We ran DFT (r2SCAN) on Au4ScCa in P4/mmm and found that its density of electronic states g(E) within roughly 0.2 eV on either side of the Fermi level is 0.443 states/eV per atom.
When the (010) surface of Zr2Ti3Ge4 in P21/c (3.4 Å film) is calculated with HSEsol, the density of electronic states g(E) within roughly 0.2 eV on either side of the Fermi level is 0.635 states/eV per atom.
We ran DFT (r2SCAN) on the (010) surface of Nb5Te in Cmmm (6.9 Å film) and found that its density of electronic states g(E) within roughly 0.2 eV on either side of the Fermi level is 1.061 states/eV per atom.
We ran hybrid DFT (HSE06) on a (100)-oriented film of NiCo2Ta (~9 Å thick, outermost Co replaced by Cu) and found that its density of electronic states g(E) within roughly 0.2 eV on either side of the Fermi level is 0.365 states/eV per atom, its DOS spin polarization near E_F is -1.41 % and its highest spin moment of any atom is 1.711 μB.
We ran HSE12s on trinickel aluminide (Ni3Al) in Pmmn and found that its density of electronic states g(E) within roughly 0.2 eV on either side of the Fermi level is 0.499 states/eV per atom.
When AlNi4Fe(100) surface in C2/m (slab thickness = 15.2 Å) is calculated with DFT (PBEsol), the density of electronic states g(E) within roughly 0.2 eV on either side of the Fermi level is 0.895 states/eV per atom, the DOS spin polarization near E_F is -36.81 % and the highest spin moment of any atom is 2.584 μB.
We ran r²SCAN+SOC on TaZr2Ge2(100) surface in P4/mbm (slab thickness = 10.4 Å) and found that its density of electronic states g(E) within roughly 0.2 eV on either side of the Fermi level is 0.748 states/eV per atom.
We ran r²SCAN+SOC on the (100) surface of SrIn5 in Cmmm (9.4 Å film) and found that its density of electronic states g(E) within roughly 0.2 eV on either side of the Fermi level is 0.529 states/eV per atom.
When Mg3RhCu2In3 in P-62m is calculated with DFT (r2SCAN) (remark: doubtful), the density of electronic states g(E) within roughly 0.2 eV on either side of the Fermi level is 0.339 states/eV per atom.
When PtIrCaSi2(100) surface in P4/nmm (slab thickness = 8.2 Å) is calculated with MVS, the density of electronic states g(E) within roughly 0.2 eV on either side of the Fermi level is 0.449 states/eV per atom.
When SnRa2 in Fm-3m is calculated with DFT (PBEsol), the density of electronic states g(E) within roughly 0.2 eV on either side of the Fermi level is 0.399 states/eV per atom and the average Fermi velocity is 1.941 10⁵ m/s.
When a (0001)-oriented film of Co3Fe2 (t_film ≈ 10 Å, surface ∥ parent {111}_cubic, outermost Fe → Ru) is calculated with BEEF-vdW, the density of electronic states g(E) within roughly 0.2 eV on either side of the Fermi level is 1.465 states/eV per atom, the DOS spin polarization near E_F is -24.28 % and the highest spin moment of any atom is 1.617 μB.